Q: What does r2SCAN+U give for Ca6Ni5O15 [C2]?
A: The avg. Bader vol. (Ca) is 11.7 Å³, the avg. Bader vol. (Ni) is 7.0 Å³ and the avg. Bader vol. (O) is 12.7 Å³.

Q: What does DFT-r2SCAN give for Au2Si2Th [I4/mmm]?
A: The formation enthalpy is -0.6 eV atom⁻¹.

Task: estimate the DFT-HSE06 result for MgN2Pu [C2/m].
Answer: theoretical smallest valence-to-conduction band separation at the same k-point 1.96 eV

Task: estimate the DFT-r2SCAN result for Ca3F8Hg [Pm-3m].
Answer: VB1–VB2 splitting 0.25 eV

Q: What does DFT-r2SCAN give for Li2Na2O4Pb [C2/m]?
A: The EFG V_zz (Na) is 1.69 ×10²¹ V/m², the electric field gradient asymmetry η at the sodium nucleus is 0.02, the magnitude of e²qQ/h at the Na site is 4.24 MHz, the highest Na NQR frequency is 2.12 MHz, the EFG V_zz (Li) is 0.11 ×10²¹ V/m² and the electric field gradient asymmetry η at the lithium nucleus is 0.55.

Task: estimate the DFT-r2SCAN result for Ni6Ga8Si [R-3].
Answer: formation enthalpy -0.4 eV atom⁻¹

Task: estimate the DFT-r2SCAN result for BiC2La2 [C2/c].
Answer: atomic volume 25 Å3/atom

Q: What does r2SCAN+rVV10 give for C26H31NO3 [P1]?
A: The avg. Bader vol. (C) is 9.3 Å³, the avg. Bader vol. (H) is 6.6 Å³, the avg. Bader vol. (O) is 17.0 Å³ and the avg. Bader vol. (N) is 11.2 Å³.

Q: What does DFT-r2SCAN give for BaIn3Ni2 [Cmcm]?
A: The theoretical band gap E_g is 0.0 eV.

Q: What does DFT-r2SCAN give for GdMg2Ni9 [R-3m]?
A: The atomic volume is 13 Å3/atom.

Task: estimate the r2SCAN+rVV10 result for Br2O3TeZn2 [Pccn].
Answer: average net Bader charge per Zn atom 1.27 e, average net Bader charge per Te atom 2.32 e, average net Bader charge per Br atom -0.58 e and average net Bader charge per O atom -1.23 e

Q: What does r2SCAN+U give for BaGdCo2O5 [P4/mmm]?
A: The plasma energy ħω_p is 2.58 eV, the r.m.s. Fermi speed is 5.85 ×10⁵ m/s, the bulk resistivity × electron mean free path is 43.8 ×10⁻¹⁶ Ω m², the minimum plasma frequency is 0.13 eV, the maximum plasma frequency is 3.16 eV and the product of resistivity and electron mean free path along the most favourable axis is 29.2 ×10⁻¹⁶ Ω m².

Q: What does r2SCAN+rVV10 give for Li3ScBr6 [C2]?
A: The electron band mass is 4.20 m_0.

Q: What does DFT-r2SCAN give for AgBa2Pd4Sb3 [P-4m2]?
A: The mass per unit volume is 8.13 g/cm^3.

Q: What does DFT-r2SCAN give for AgCa [Cmcm]?
A: The shortest Ag–Ag distance is 2.85 angstrom and the closest Ca–Ag contact distance is 3.18 angstrom.

Q: What does DFT-r2SCAN give for Y3ZrIr4 [P4/mmm]?
A: The avg. Bader vol. (Y) is 13.8 Å³, the avg. Bader vol. (Zr) is 12.3 Å³ and the avg. Bader vol. (Ir) is 25.5 Å³.

Task: estimate the DFT-r2SCAN result for GaNbY [P4/nmm].
Answer: colour parameter L* 77, a* (CIELAB colour) 1, yellowness (b*) 2 and C*_ab 2

Task: estimate the DFT-r2SCAN result for IrRh [I41/amd].
Answer: average net Bader charge per Rh atom 0.09 e and average net Bader charge per Ir atom -0.09 e

Task: estimate the r2SCAN+rVV10 result for O6P4S [P21/c].
Answer: energy above hull (E_hull) 128 meV atom⁻¹, cohesive energy (E_coh) 4.68 eV atom⁻¹ and mass per unit volume 2.39 g/cm^3

Q: What does DFT-r2SCAN give for Ag4Au3In2 [C2/m]?
A: The density of states at the Fermi level with spin-orbit coupling is 0.27 per eV per atom.

Q: What does DFT-r2SCAN give for MoPd6Pt2 [C2/m]?
A: The Mo 4d contribution to N(E_F) in states per eV per Mo atom is 1.00, the Pd 4d contribution to N(E_F) in states per eV per Pd atom is 0.63 and the Pt 5d contribution to N(E_F) in states per eV per Pt atom is 0.68.

Q: What does DFT-HSE06 give for Br6GaIn2Pu [R3]?
A: The theoretical smallest valence-to-conduction band separation at the same k-point is 2.69 eV.

Task: estimate the DFT-r2SCAN result for Ca2Ge4Ir3Mn [P-4m2].
Answer: manganese 3d occupation number per atom 5.6, manganese 3d band centre (filled states only, Fermi level at zero) -3.07 eV, iridium 5d occupation number per atom 8.2, iridium 5d band centre (filled states only, Fermi level at zero) -3.03 eV, germanium 4s occupation number per atom 1.5 and germanium 4s band centre (filled states only, Fermi level at zero) -9.37 eV

Task: estimate the DFT-r2SCAN result for NiSb9Zr5 [P4/n].
Answer: EFG V_zz (Ni) -3.54 ×10²¹ V/m², electric field gradient asymmetry η at the nickel nucleus 0.00, magnitude of e²qQ/h at the Ni site 13.9 MHz and highest Ni NQR frequency 6.93 MHz